DFT results

- Y2C3 [I-43d, no. 220]: DFT-r2SCAN lattice constant a 8.243 Å, density 5.072 g/cm³, mean distance to the nearest neighbour 1.803 Å, longest distance from Y to its first shell of neighbours 2.817 Å; vs observed: a = 8.233 Å (Pu2C3 type, prepared at 70 kbar, 1300 C, X-ray diffraction), density 5.09 g/cm³ (Pu2C3 type, X-ray density; prepared at 70 kbar, 1300 C, X-ray diffraction)
- Nb3CAs [Cmcm, no. 63], on the lattice of V3CAs: DFT (LDA) density of states within about 0.2 eV of the Fermi level 0.447 states/eV per atom
- MoNb3N4 [P-6m2, no. 187], +1.5% biaxial strain in the (0001) plane: rSCAN density of states within about 0.2 eV of the Fermi level 0.296 states/eV per atom, energy relative to the unstrained cell 10.12 meV/atom, mean in-plane stress, positive in tension 10.33 GPa
- ordered Hf0.75Ti0.25S2 [R-3m, no. 166]: HSE06+D3(BJ) theoretical band gap 1.30 eV
- Al3Rh4Sc [R-3m, no. 166]: MACE-MPA-0 (machine-learned potential) elastic constant C44 83.98 GPa, Poisson's ratio (Hill average) 0.296, longitudinal speed of sound in a polycrystal 6.237 km/s, transverse speed of sound in a polycrystal 3.359 km/s, elastic Debye temperature 460.0 K
- YSi3 [Cmcm, no. 63], at 2 GPa: DFT-r2SCAN elastic Debye temperature 527.7 K
- AlZnV4C2 [P-6m2, no. 187], +2% uniaxial strain along [1-100]: r²SCAN+D3(BJ) density of states within about 0.2 eV of the Fermi level 0.586 states/eV per atom, energy relative to the unstrained cell 4.320 meV/atom, uniaxial stress, positive in tension 6.046 GPa
- AsPTe3 [C2/m, no. 12]: DFT (LDA) volume 26.1 Å³/atom
- Mg4ZnS4Se [P1]: DFT-HSE06 theoretical band gap 4.04 eV
- Fe5Zn4Si [P4/mmm]: PET-OMat-S (machine-learned potential) bulk modulus 137 GPa
- In7PAs4Sb2 [R3m, no. 160], +4.5% biaxial strain in the (10-10) plane, other dimensions held: DFT-r2SCAN mean distance to the nearest neighbour 2.728 Å, shortest distance from In to its first shell of neighbours 2.648 Å, longest distance from In to its first shell of neighbours 2.965 Å
- In3Al2As5 [R-3m]: MS1 theoretical band gap 0.00 eV